Crystal, System, Functional, Remark, Result
β-Si3N4(0001) with 6.0 NH2 and 6.0 NH per nm², "band of the symmetric N-H stretch of weakly hydrogen-bonded NH2 bonded to Si (one mode per cell) at the reacting site before the step N-H* + SiCl4 → N-SiCl3* + HCl, 1.5 nm² cell", DFT-PBEsol, not checked against measurements, out-of-plane IR intensity per cell 2.7 km/mol
α-cristobalite SiO2(101) surface with 4.9 single silanol groups per nm², "band of the Si-O stretch of OH bonded to Si (mixed with the bend of OH bonded to Si; motion of the slab's own bonds; the higher in wavenumber of 2 such; one mode per cell) at the reacting site before the step O-SiMe3* + SiH2(NEt2)2 → O-SiH2(NEt2)* + SiMe3(NEt2) (earlier: SiMe3(NMe2) binds at O-H and loses NMe2 as HNMe2), in-plane cell area of 1.6 nm²", rev-vdW-DF2, not checked against measurements, out-of-plane IR intensity per cell 0.5 km/mol
otherwise H-covered Si(110), "band of the bend of SiH bonded to two Cl and Ge (the lower in wavenumber of 2 such; one mode per cell) at the reacting site after the step SiHCl3(g) → SiHCl2* + Cl* (at two bonded surface atoms (bare Ge and bare Ge)), 1.3 nm² cell", r2SCAN+rVV10, not checked against measurements; the product may have lower forms, out-of-plane IR intensity per cell 62 km/mol
amorphous HfO2 with 6.7 OH/nm², "band of the bend of OH bonded to two Hf (the 3rd highest in wavenumber of 6 such; 3 modes per cell), in-plane cell area of 1.2 nm²", DFT-PBEsol, "not checked against measurements; one small patch, and a learned potential made the glass; rough, from few k-points", IR intensity per cell summed over both in-plane directions 250 km/mol
"Ru(0001) with 0.25 ML of O in hcp hollows, (2×2)", "band of the rock of CH3 bonded to In (4 modes per cell) at the reacting site after the step InMe3 → InMe2* + Me*, in-plane cell area of 1.0 nm²", DFT-PBEsol, not checked against measurements; another conformer than in r2SCAN+rVV10; the product may have lower forms, out-of-plane IR intensity per cell 36 km/mol
"Mo(110) with O occupying threefold hollows at half-monolayer coverage, (2×1)", "band of the symmetric N-H stretch of NH2 bonded to Mo and N (one mode per cell) at the reacting site after the step N2H4 → NHNH2* + H* (N2H4 dissociates at a bond to H), in-plane cell area of 1.1 nm²", DFT-PBEsol, not checked against measurements; the product may have lower forms, out-of-plane IR intensity per cell 1.1 km/mol
amorphous InGaZnO4 with 6.9 OH/nm², "band of the umbrella of CH3 bonded to Al (one mode per cell) at the reacting site after the step O-H* + O-AlMe2* → (O)2AlMe* + CH4 (earlier: AlMe3 monomer binds at O-H and loses Me as CH4), in-plane cell area of 1.2 nm²", DFT-PBEsol, "not checked against measurements; one small patch, and a learned potential made the glass; another conformer than in r2SCAN+rVV10; the product may have lower forms; rough, from few k-points", IR intensity per cell summed over both in-plane directions 15 km/mol